Simulation summary

RPA@r2SCAN gives Ir2SnPb (Amm2) a mixing enthalpy with respect to P63/mmc IrSn and P63/mmc IrPb of 10.37 meV per atom.
HISS predicts that the point defect Sn<sub>Ga</sub> in Hf-Co-Ga compound Hf<sub>3</sub>Co<sub>3</sub>Ga (Cmcm) (1 of 6 replaced) has a density of states within about 0.4 eV of the Fermi energy of 0.465 states/eV per atom.
vdW-DF-C09 predicts that the (010) surface plane of Al2 Cu1 Ga1 Ir2 Ti3 (Amm2) (18.6 Å slab) has a density of states within about 0.2 eV of the Fermi energy of 0.580 states/eV per atom.
GGA-PBEsol predicts that a slab model of the (100) surface of Zr<sub>2</sub>Ni<sub>2</sub>Sb (zirconium nickel antimonide) (thickness t ≈ 10 Å (ordered-cell indices)) has a density of states within about 0.2 eV of the Fermi energy of 0.670 states/eV per atom.
EV93 predicts that the point defect Sb<sub>Mg</sub> (5-fold site) in magnesium boron nitride (Mg<sub>3</sub>BN<sub>3</sub>) (P4/mmm) (1 of 24 replaced) has a calculated HOMO-LUMO gap of 0.000 eV.
GGA-PBEsol predicts that the (11-20) surface plane of RaCd<sub>2</sub>P<sub>2</sub> (radium cadmium phosphide) (P-3m1) (4.4 Å slab) has an EA of 2.92 eV.
r2SCAN+SOC gives the Zr-Pd-Zn compound ZrPd<sub>4</sub>Zn<sub>5</sub> (P4/mmm) (remark: doubtful: it includes the strain energy of another functional's geometry) a formation enthalpy of -0.52 eV/atom.
PET-OMat-S (machine-learned potential) gives the point defect V<sub>Sn</sub> (q = 0) (next to 2 Ge and 2 Si) in ordered Sn<sub>0.125</sub>Ge<sub>0.75</sub>Si<sub>0.125</sub> (Cm) (32-atom cell, μ<sub>i</sub> = μ<sub>i</sub>(pure element)) a defect formation energy of 2.66 eV.
HSE predicts that the point defect N<sub>i</sub> (q = 0) in Hf<sub>2</sub>ZrCr<sub>2</sub>N<sub>5</sub> (hafnium zirconium chromium nitride) (R-3m) (40 atoms per supercell) has a total magnetic moment per cell of 21.94 μB and a largest local magnetic moment (spin contribution) of 2.571 μB.
HSE predicts that the (11-20) surface plane of CaSb (calcium antimonide) (R3m) (7.2 Å slab) has a calculated band gap of 0.32 eV.
r²SCAN predicts that the (100) surface of FrLiZnPo2 (I-4m2) (6.8 Å film) has a valence band maximum below the vacuum level of 3.95 eV.
PET-OMat-S (machine-learned potential) gives V6IrAu (Pm-3) a Voigt–Reuss–Hill shear modulus of 91.43 GPa, a VRH Young's modulus of 238.7 GPa, an elastic stiffness coefficient c<sub>11</sub> of 379.3 GPa, an elastic stiffness coefficient c<sub>12</sub> of 117.3 GPa, an elastic stiffness coefficient c<sub>44</sub> of 71.63 GPa and a Poisson's ratio from the Hill-averaged bulk and shear moduli of 0.305.
vdW-DF3-opt1 gives ScGe2 (Cmcm) (remark: doubtful) a density of states within about 0.4 eV of the Fermi energy of 0.414 states/eV per atom.
r2SCAN+SOC predicts that the (10-10) surface plane of Ti-In compound Ti<sub>5</sub>In (P-62m) (4.4 Å slab) has a work function Φ of 3.43 eV.
r²SCAN gives the point defect V<sub>Ga</sub> (q = 0) in Ba-Pd-Ga compound BaPd<sub>3</sub>Ga<sub>2</sub> (P6/mmm) (36-atom cell, μ<sub>i</sub> = μ<sub>i</sub>(pure element)) a defect formation energy of 1.65 eV.
MACE-MPA-0 (machine-learned potential) gives the point defect La<sub>V</sub> in CsCl-type VRu (1 of 16 replaced) an energy of substitution of 2.15 eV.
rMS-RPBEl gives L12 Pt3Sn (Pm-3m) a density of states within about 0.4 eV of the Fermi energy of 0.347 states/eV per atom.
HSE predicts that the (110) surface plane of Au2 Ca1 Cu1 In3 Y2 (Amm2) (7.1 Å slab) (remark: doubtful: it includes the strain energy of another functional's geometry) has a γ<sub>surf</sub> of 1.12 J/m².
MACE-MPA-0 (machine-learned potential) predicts that the Ta-Ru-Al compound Ta<sub>3</sub>Ru<sub>4</sub>Al (R-3m) has a formation enthalpy of -0.51 eV/atom.
r2SCAN+D3(BJ) gives a 2D sheet of At1 Po1 Rh1 (C2/m) (1 monolayer) an EA of 3.89 eV.
PBEsol+DMFT gives ZrTi<sub>2</sub>Sn<sub>2</sub>S<sub>10</sub> (zirconium titanium tin sulfide) (P3m1) a maximum long-time d-shell magnetic moment in the paramagnetic phase of 0.040 μB and a max. d-shell μ<sub>inst</sub> of 1.422 μB.
HISS predicts that the (010) surface of σ-Ni2P2O7 (P21/c) (14.7 Å film) (remark: not the ground state) has a calculated band gap of 5.70 eV.
r²SCAN gives Br3 Cl1 Pd1 Tl2 (Amm2) a formation enthalpy of -0.90 eV/atom.
HSE gives Ru6Ta3Mo3Ni4 (Fmm2) a calculated band gap of 0.00 eV.